DFT results

Task: estimate the MACE-MPA-0 (machine-learned potential) result for a neutral P vacancy (V(P)) (site 1 of 3) in a sheet of silicon monophosphide (silicon-rich, 36 atoms/cell).
Answer: formation energy 1.59 eV

Task: estimate the LDA result for a neutral S vacancy (V(S)) in NbMoS2Se2 (P-6m2) (vs. pure elements, 24 atoms/cell) (remark: doubtful: it includes the strain energy of another functional's geometry).
Answer: formation energy 2.99 eV

Task: estimate the r²SCAN result for a neutral C vacancy (V(C)) (site 4 of 4) in C4Si (R-3m) (carbon-rich, 70 atoms/cell).
Answer: formation energy 4.02 eV

Q: What does PBE give for a neutral Si vacancy in Ti2SiGe (P2/m) (24-atom cell, from the pure elements)?
A: The formation energy is 2.02 eV.

Task: estimate the PET-OMat-S (machine-learned potential) result for neutral interstitial H (H(i)) in ordered Ge1.5Si1.5N4 (Imm2) (vs. pure elements, 28 atoms/cell).
Answer: formation energy 1.52 eV

Task: estimate the MACE-MPA-0 (machine-learned potential) result for a neutral Sn vacancy (V(Sn)) (site 2 of 2) in tin monocarbide (P63mc) (32-atom supercell at +0.8% equibiaxial strain parallel to (0001), Sn-rich growth conditions).
Answer: formation energy 4.27 eV

Task: estimate the SevenNet-l3i5+D3(BJ) (machine-learned potential) result for a neutral S interstitial in BiSb3S3Te3 (Cm) (30-atom cell, from the pure elements).
Answer: formation energy 0.55 eV

Task: estimate the MACE-MPA-0 (machine-learned potential) result for a neutral Ba vacancy in cubic BaTiO3 (Pm-3m) (35-atom cell, from the pure elements).
Answer: formation energy 7.87 eV

Q: What does PBEsol give for a neutral Mg vacancy (V(Mg)) (site 3 of 3) in magnesium zinc oxide Mg5ZnO6 (Cmmm) (vs. pure elements, 24 atoms/cell)?
A: The formation energy is 7.85 eV.

Task: estimate the PBEsol result for a neutral Cl vacancy (V(Cl)) in KO3Cl phase II (R3m) (vs. pure elements, 45 atoms/cell).
Answer: formation energy 1.57 eV

Task: estimate the r²SCAN result for a neutral Au vacancy in Pt7Au (Fm-3m) (32-atom cell, Au-rich).
Answer: formation energy 0.20 eV

Q: What does PBEsol give for a neutral N vacancy (V(N)) in willemite-II trisilicon tetranitride (nitrogen-rich, 28 atoms/cell)?
A: The formation energy is 5.36 eV.

Task: estimate the r2SCAN+D3(BJ)-ATM result for a neutral O vacancy (V(O)) (next to 1 Nb and 1 Ti) in strontium titanium niobium oxide Sr2TiNbO6 (P4/mmm) (vs. pure elements, 30 atoms/cell) (remark: doubtful: it includes the strain energy of another functional's geometry).
Answer: formation energy 6.70 eV

Task: estimate the MACE-MPA-0 (machine-learned potential) result for neutral interstitial Cu (Cu(i)) in cadmium gallium oxide Cd3Ga2O6 (Cm) (vs. pure elements, 33 atoms/cell).
Answer: formation energy 0.30 eV

Task: estimate the PBE result for a neutral Ge vacancy (V(Ge)) in GeSi5 (I-4m2) (germanium-rich, 30 atoms/cell) (remark: doubtful: it includes the strain energy of another functional's geometry).
Answer: formation energy 3.26 eV

Q: What does r2SCAN+rVV10 give for a neutral Zn vacancy (V(Zn)) in zinc gallium aluminum oxide Zn2GaAl3O8 (R-3m) (vs. pure elements, 28 atoms/cell) (remark: doubtful: it includes the strain energy of another functional's geometry)?
A: The formation energy is 7.07 eV.

Task: estimate the PBE result for neutral antisite S on the Ge sublattice (S(Ge)) (next to 2 S and 1 Te) in ordered GeS0.5Te0.5 (Cm) (vs. pure elements, 36 atoms/cell) (remark: doubtful).
Answer: formation energy 0.93 eV

Q: What does PET-OMat-S (machine-learned potential) give for neutral interstitial N (N(i)) in barium silicide Ba5Si3 (P4/ncc) (silicon-rich, 32 atoms/cell)?
A: The formation energy is -0.96 eV.

Task: estimate the MACE-MPA-0 (machine-learned potential) result for a neutral Si vacancy (V(Si)) (site 2 of 2) in HfSnGe2Si2N8 (P1) (vs. pure elements, 28 atoms/cell).
Answer: formation energy 7.89 eV

Task: estimate the PBEsol result for a neutral In vacancy (V(In)) in scandium indium aluminum oxide ScInAl2O6 (R3) (vs. pure elements, 40 atoms/cell).
Answer: formation energy 7.63 eV

Q: What does MACE-MPA-0 (machine-learned potential) give for neutral antisite Ga on the As sublattice (Ga(As)) (next to 4 Al) in GaAl3N2As2 (R3m) (vs. pure elements, 32 atoms/cell)?
A: The formation energy is 1.23 eV.

Task: estimate the PBEsol result for a neutral B interstitial in rock-salt HfN (Fm-3m) (32-atom cell, N-rich) (remark: doubtful).
Answer: formation energy 3.89 eV

Q: What does LDA give for a neutral Ni vacancy (V(Ni)) in B2 NiGa (gallium-rich, 32 atoms/cell) (remark: doubtful: it includes the strain energy of another functional's geometry)?
A: The formation energy is -0.01 eV.

Task: estimate the PBEsol result for a neutral Te vacancy (V(Te)) (site 3 of 4) in ordered Sn0.25Ge0.75Te (Cm) (vs. pure elements, 32 atoms/cell).
Answer: formation energy 1.65 eV

Task: estimate the PBEsol result for neutral antisite Ge on the Si sublattice (Ge(Si)) (site 1 of 5) in W3MoGeSi7 (Pmm2) (vs. pure elements, 24 atoms/cell).
Answer: formation energy 0.68 eV

Task: estimate the r²SCAN result for a neutral N vacancy (V(N)) (site 3 of 4) in α-trigermanium tetranitride (nitrogen-rich, 28 atoms/cell).
Answer: formation energy 3.06 eV

Q: What does vdW-DF-C09 give for neutral interstitial Sb (Sb(i)) in BiSb3SeTe5 (Cm) (vs. pure elements, 30 atoms/cell) (remark: doubtful: it includes the strain energy of another functional's geometry)?
A: The formation energy is 2.57 eV.

Task: estimate the PET-OMat-S (machine-learned potential) result for neutral interstitial N (N(i)) in yttrium scandium nitride YSc5N6 (C2/m) (vs. pure elements, 24 atoms/cell).
Answer: formation energy 2.87 eV

Task: estimate the PET-OMat-S (machine-learned potential) result for a neutral Sn vacancy in Zn2SnGeO6 (R3) (40-atom cell, from the pure elements).
Answer: formation energy 8.65 eV

Task: estimate the PET-MAD-S 1.6 (machine-learned potential) result for a neutral Ga vacancy (V(Ga)) (site 2 of 2) in indium gallium aluminum antimonide InGa2AlSb4 (R3m) (vs. pure elements, 32 atoms/cell).
Answer: formation energy 2.44 eV

Task: estimate the PBEsol result for a neutral S vacancy in MgZn3S2Se2 (Amm2) (32-atom cell, from the pure elements).
Answer: formation energy 3.70 eV

Task: estimate the PBEsol result for a neutral Si vacancy (V(Si)) in ordered Ge0.5Si0.5O2 (C2221) (vs. pure elements, 24 atoms/cell).
Answer: formation energy 14.63 eV